Computed values

N2 adsorbed on Ru(0001)-(2×2)-O with 0.25 ML O in hcp hollows, coverage 0.99 per nm², intact by r2SCAN+rVV10 → shortest bond from adsorbate N to surface Ru 1.99 Å, largest change in N-N bond length on adsorption 0.016 Å